First-principles data

Task: estimate the PET-OMat-S (machine-learned potential) result for Co2Pt3Ni3 (space group Cm).
Answer: B0 212 GPa